Simulation summary

Sc3YGaN5 (space group Imm2) / DFT-r2SCAN / atomic volume 11.8 Å^3/atom
Sc6LuGaO (space group F-43m) / DFT (LDA) / density of states N(E) averaged over approximately E_F ± 0.2 eV 0.956 states/eV per atom
XeCl4 (space group #87), under 4 GPa / r2SCAN+D3(BJ)-ATM / reciprocal of the direction-averaged inverse hole effective mass 1.248 m_0
C4H20B4Cl2N2O6 (space group #2), uniaxial strain ε = +0.8% along [010] / HSE06+D3 / maximum first-shell H–neighbour separation r_max 1.088 angstrom
VCo2Ge (space group #225) / HSE12s / magnetization M 1.16 Bohr magnetons per atom
Ti4CdAg (space group Pmmn) / DFT-HSE06 / calculated electronic band gap 0.00 eV
Ni3Sb (space group #194), under 20 GPa / DFT-HSE06 / calculated electronic band gap 0.00 eV
GaF3 (space group R-3c) / DFT-PBEsol / electron effective mass 0.50 m_0